| formula | symmetry | case | theory | remark | result |
|---|---|---|---|---|---|
| 1T'-TaTe$_2$ | C2/m | - | r2SCAN+D4 | - | barrier height for layer gliding 3.17 meV/Å^2; interlayer sliding barrier (at the harder gap if there are two) 3.17 meV/Å^2 |
| KAc$_3$GeTe$_3$ | P2$_1$/m | - | r2SCAN+rVV10 | - | formation energy from the elements -1.6 eV/atom |
| Tl$_2$TeO$_3$ | P$\bar{3}$ | - | r2SCAN | - | calculated E$_{gap}$ 2.2 eV |
| Ca2Hf2N3 | R-3m | - | r2SCAN | - | average volume per atom 15 Å³ per atom |
| Mg$_2$BiI | I$\bar{4}$2d | - | HSE06 with spin-orbit coupling | - | difference between the direct and fundamental band gaps (HSE06+SOC) 0.05 eV; HSE06 energy gap without minus with spin-orbit interaction 0.37 eV |
| CdIn$_3$O$_5$F | I2$_1$2$_1$2$_1$ | fluorine vacancy | the study of a defect in DD-RSH-CAM (with r2SCAN+rVV10's lattice and size correction) | - | DD-RSH-CAM donor transition level below the conduction band minimum 0.09 eV; DD-RSH-CAM depth of the F vacancy's deepest charge transition level from the nearer of the VBM and CBM 0.09 eV |
| InAl3Sb3As | Pmc21 | - | r2SCAN | - | B$_0$ 56 GPa |
| SnGeSe$_2$ | Pmc2$_1$ | - | vdW-DF3-opt2 | - | barrier height for layer gliding 6.71 meV/Å^2 |
| TiTa$_3$S$_6$ | P6$_3$22 | - | r2SCAN+rVV10 | the magnetic order is undecided | maximum on-site magnetic moment 0.79 μB; saturation magnetisation μ_0M_s 0.07 T; absolute value of the spin polarization at E$_F$ 82 %; ferromagnetic stabilization energy relative to the lowest competing magnetic order 0.0 meV per magnetic atom |
| Sc$_2$WAl$_3$ | R$\bar{3}$m | (11$\bar{2}$0)-oriented surface | r2SCAN | - | work function Φ 4.3 eV |
| ZrAs$_2$O$_7$ | P2$_1$ | helium interstitial | r2SCAN | - | V(host + one He atom) − V(host) 1.3 Å³ |
| Fe$_3$Co$_2$Si$_5$ | P2$_1$2$_1$2$_1$ | (001)-oriented surface | RPBE | - | RPBE adsorption energy of H -0.19 eV; RPBE adsorption energy of N 0.18 eV; difference in energy of adsorption (H minus N) at the GGA-RPBE level -0.37 eV |
| V$_5$GaC$_2$ | Immm | (011)-oriented surface | r2SCAN | - | surface energy 2.6 J/m^2 |
| Ca3As2S6 | P-1 | - | optB86b-vdW | - | average volume per atom 24 Å³ per atom |
| Zr$_{28}$Ti$_8$In$_8$Pb$_5$SnC$_{20}$Bi$_6$Te | Cm | (001)-oriented surface | the study of adsorption in BEEF-vdW (on RPBE's structures) | - | σ$_{BEEF}$-vdW(ΔE$_{ads}$(H)) 0.12 eV; BEEF-vdW ensemble spread in ΔE$_{ads}$(OH) 0.20 eV |
| Cs$_2$Ga$_2$O(BO$_3$)$_2$ | P$\bar{3}$1c | - | r2SCAN | - | modulus of rigidity 22 GPa; modulus of elasticity in tension 57 GPa |
| TiW4C5 | P63/mmc | (10-12) surface | r2SCAN | - | work function Φ 4.4 eV |
| Na2Ga2O(BO3)2 | P-31c | - | r2SCAN | - | net magnetization 0.0 μ_B/atom |
| CaSc2HfTe6 | C2/m | - | r2SCAN+rVV10 | - | average volume per atom 31 Å³ per atom |
| Ti$_3$B$_4$ | Immm | - | r2SCAN | - | formation energy from the elements -1.0 eV/atom |
| Y$_4$ScPt$_3$ | I4/mcm | - | r2SCAN | - | average volume per atom 24 Å³ per atom |
| La$_3$AsSe$_3$ | R3c | (11$\bar{2}$0)-oriented surface | r2SCAN+rVV10 | may be polar | surface energy 1.1 J/m^2 |
| BaPb$_2$Hf$_2$S$_7$ | Cmc2$_1$ | - | r2SCAN | - | B$_0$ 57 GPa |
| InTe$_2$ | P$\bar{3}$m1 | - | rev-vdW-DF2 | - | theoretical density 6.72 g/cm³; E$_{compound}$ − E$_{competing}$ phases 69 meV per atom; DOS at E$_F$ 0.57 per eV per atom |